Computed values

Compound; Symmetry; System; Method; Remark; Result
tungsten diselenide; P-6m2; Ta-for-W substitution (site 1 of 3), 1 in every 12 substituted; r2SCAN+rVV10; doubtful; "total magnetic moment per cell 0.174 μ_B; maximum site-projected spin moment 0.038 μ_B"
BaPb2Ti3O9; Pm; neutral O vacancy (site 4 of 9), 30-atom cell; DFT-LDA; doubtful; "total magnetic moment per cell 0.457 μ_B; maximum site-projected spin moment 0.066 μ_B"
KCdCl3; Imma; S substituting for Cl (4-fold site), 1 in 18; MS0; -; "total magnetic moment per cell 1.002 μ_B; maximum site-projected spin moment 0.524 μ_B"
zirconium trisulfide; P21/m; Mg-for-Zr substitution, 1 in every 8 substituted; r2SCAN+D3(BJ); -; "total magnetic moment per cell 2 μ_B; maximum site-projected spin moment 0.281 μ_B"
InAsS4; I-4; Ge-for-As substitution, 1 in every 5 substituted; WC; -; "total magnetic moment per cell 0.952 μ_B; maximum site-projected spin moment 0.136 μ_B"
AgBGeO4; I-4; Zn-for-B substitution, 1 in every 4 substituted; mBEEF; -; "total magnetic moment per cell 1 μ_B; maximum site-projected spin moment 0.142 μ_B"
Ba6ZrS8; Fm-3m; neutral S vacancy defect (6-fold site), simulation box of 30 atoms; r2SCAN+D3(BJ)-ATM; doubtful; "total magnetic moment per cell 0.331 μ_B; maximum site-projected spin moment 0.010 μ_B"
silicon diarsenide; -; neutral As vacancy defect (site 3 of 4) in a sheet, simulation box of 48 atoms; DFT (r2SCAN); -; "total magnetic moment per cell 1 μ_B; maximum site-projected spin moment 0.203 μ_B"
KO2Cl; Cmcm; Te-for-Cl substitution, 1 in every 8 substituted; r2SCAN+D3(BJ)-ATM; -; total magnetic moment per cell 1 μ_B
Ba3SrTa2O9; P63/m; neutral Ba vacancy defect (6-fold site), simulation box of 30 atoms; hybrid DFT (HSE06); doubtful; total magnetic moment per cell 2 μ_B
Zn3Mo2O9; P21/m; Sc-for-Mo substitution (site 2 of 2), 1 in every 4 substituted; MS0; doubtful: the moment doesn't fit the electron count, so bands are partly filled on this k-mesh; "total magnetic moment per cell 1.767 μ_B; maximum site-projected spin moment 0.511 μ_B"
InGa5AlAs7; R3m; neutral As vacancy defect (site 5 of 7), simulation box of 42 atoms; DFT (PBEsol); doubtful; "total magnetic moment per cell 0.095 μ_B; maximum site-projected spin moment 0.012 μ_B"
InAl3BAs5; R3m; Pb-for-In substitution, 1 in every 4 substituted; OFR2; doubtful: the moment doesn't fit the electron count, so bands are partly filled on this k-mesh; "total magnetic moment per cell 0.555 μ_B; maximum site-projected spin moment 0.073 μ_B"
Ca2RuH6; Fm-3m; Li substituting for Ca, 1 in 8; DFT (r2SCAN); -; "total magnetic moment per cell 1 μ_B; maximum site-projected spin moment 0.151 μ_B"
In5GaSe4S2; P3m1; Cl substituting for S (site 2 of 2), 1 in 6; HSE06+D3(BJ); doubtful; "total magnetic moment per cell 0.500 μ_B; maximum site-projected spin moment 0.033 μ_B"
MgTlF3 fluoroperovskite; -; Cd-for-Tl substitution, 1 in every 8 substituted; DFT (r2SCAN); -; "total magnetic moment per cell 1 μ_B; maximum site-projected spin moment 0.511 μ_B"
ordered GaTe0.5S0.5; Cm; Zn-for-Ga substitution (site 1 of 6), 1 in every 18 substituted; PBEsol+D3; doubtful; "total magnetic moment per cell 0.500 μ_B; maximum site-projected spin moment 0.063 μ_B"
Sc4In3N7; Imm2; C-for-N substitution (site 3 of 7), 1 in every 14 substituted; DFT (PBEsol); doubtful: the moment doesn't fit the electron count, so bands are partly filled on this k-mesh; "total magnetic moment per cell 0.570 μ_B; maximum site-projected spin moment 0.181 μ_B"
NaCNS; Pnma; Cl substituting for S, 1 in 8; DFT (PBEsol); -; "total magnetic moment per cell 1 μ_B; maximum site-projected spin moment 0.307 μ_B"
Ga4Al3N5P2; Cm; Hg-for-Ga substitution (site 3 of 4), 1 in every 8 substituted; mBEEF; doubtful; "total magnetic moment per cell 0.000 μ_B; maximum site-projected spin moment 0.000 μ_B"
CaIrO3-type magnesium metasilicate; -; Ag-for-Mg substitution, 1 in every 12 substituted; DFT-LDA; -; "total magnetic moment per cell 1 μ_B; maximum site-projected spin moment 0.408 μ_B"
LiAlSi2O6; C222; neutral Al self-interstitial, simulation box of 40 atoms; optB88-vdW; -; "total magnetic moment per cell 1 μ_B; maximum site-projected spin moment 0.098 μ_B"
Mn3Ga; P21/m; Al substituting for Ga, 1 in 8; DFT (r2SCAN); doubtful: the cells may be in different spin or electronic states, so their differences needn't come from the stated change; total magnetic moment per cell 0.006 μ_B
CrIr3; Pm-3m; Nb-for-Cr substitution, 1 in every 8 substituted; r2SCAN+rVV10; doubtful; total magnetic moment per cell 9.87 μ_B
NbW2MoCo8; P-4m2; Bi-for-W substitution, 1 in every 4 substituted; DFT (PBEsol); doubtful: two programs disagree under PBEsol; total magnetic moment per cell 1.998 μ_B
pyrite-type lead(IV) oxide; Pa-3; Zn-for-Pb substitution, doped with 25% zinc; DFT (PBEsol); -; "total magnetic moment per cell 2.016 μ_B; maximum site-projected spin moment 0.318 μ_B"
MnFeIr2Co2Ga2; P-4m2; Cu substituting for Mn, 1 in 4; DFT (PBEsol); doubtful; total magnetic moment per cell 31.78 μ_B
ZnO2; Pa-3; Fe substituting for Zn, 25% Fe; rSCAN; doubtful: the moment doesn't fit the electron count, so bands are partly filled on this k-mesh; "total magnetic moment per cell 2.224 μ_B; maximum site-projected spin moment 2.411 μ_B"
NaTl3Cu4Te2O12; C2/m; In-for-Tl substitution (site 2 of 2), 1 in every 6 substituted; DFT (PBEsol); not the ground state; "total magnetic moment per cell 6 μ_B; maximum site-projected spin moment 0.545 μ_B"
stannite Cu2CdSnSe4; I-42m; Pd substituting for Cu, 1 in 8; DFT (PBEsol); doubtful; "total magnetic moment per cell 0.223 μ_B; maximum site-projected spin moment 0.071 μ_B"
LuScB2O6; R-3; neutral Lu vacancy defect, simulation box of 40 atoms; mBEEF; -; "total magnetic moment per cell 3 μ_B; maximum site-projected spin moment 0.324 μ_B"
tetragonal zinc orthotitanate; -; Mn-for-Zn substitution (4-fold site), 1 in every 8 substituted; TASK; -; "total magnetic moment per cell 5 μ_B; maximum site-projected spin moment 4.540 μ_B"